Simulation summary

[PBEsol against the same structure] LiLuO2 (I41/amd), compare: structure: PBEsol total energy minus that of the lower structure in the attempt's report = 0.0 meV atom⁻¹